compound & symmetry & system & method & volume [Å³/atom] \\
\hline
BaAl2ZrO6 & P21/m & at 1.5 GPa & DFT-PBEsol & 13.6 \\